Computed values

compound & space group & case & method & remark & result & measured \\
\hline
Co₂Fe₂Pd & No. 139 & - & r2SCAN meta-GGA & - & lowest q = 0 optical phonon frequency ν_opt (minus sign if imaginary) 137.5 1/cm & - \\
Co2AlSi2 & P-3m1 & - & r2SCAN meta-GGA & - & density of states within about 0.4 eV of the Fermi energy 0.322 states/eV per atom & - \\
Cs2SnZn2Te4 & C2/m & (010) surface, 4.5 Å film & HSE06 hybrid DFT & - & conduction band minimum below the vacuum level 2.59 eV & - \\
AlMgScY(110) surface & No. 216 & film 10.0 angstroms in thickness & DFT (PBEsol) & - & workfunction 3.91 eV & - \\
orthorhombic CaZrO3 & Pnma & - & MS0 & - & onset of the high-absorption region (α ≥ 10/μm) 4.953 eV; reflectance (589 nm) 12.61 %; n(589 nm) 2.101; imaginary refractive index (589 nm) 0.000; n(193 nm) 2.464; imaginary refractive index (193 nm) 1.227 & refractive index = 2.06 (orthorhombic perovskite, at 589 nm, greatest principal value) \\
Al₆Au₂Pd(001) surface & No. 71 & film 6.3 angstroms in thickness & MS0 & doubtful & density of states within about 0.2 eV of the Fermi energy 0.444 states/eV per atom & - \\
HfTaNi6 & P-6m2 & - & DFT (PBEsol) & - & density of states within about 0.4 eV of the Fermi energy 0.459 states/eV per atom & - \\
KNa₂O₄V(100) surface & No. 121 & film 5.7 angstroms in thickness & DFT (PBEsol) & - & conduction band minimum below the vacuum level 2.18 eV & - \\
AuLa₄Pt₃ & No. 25 & neutral Laᵢ, 32-atom simulation cell & r2SCAN meta-GGA & - & max. displacement of host atoms 2.213 Å & - \\
Zr6TiC7 & R-3m & neutral Zr vacancy (site 1 of 3), 42-atom cell & SG4 & - & density of states within about 0.4 eV of the Fermi energy 0.276 states/eV per atom & - \\
BaCu & No. 166 & La_Ba, substituted fraction x = 1/14 & r2SCAN+SOC & doubtful: it includes the strain energy of another functional's geometry & substitution energy E_sub 0.03 eV & - \\
Fe₂Ge & - & (101̄0)-cut slab, approx. thickness 11 Å, Pt instead of the outermost Fe & HSE06 hybrid DFT & doubtful & workfunction 4.88 eV & - \\